r2SCAN predicts that Be4Se3Te in P-43m, #215 has an average volume per atom of 18.6 Å3/atom.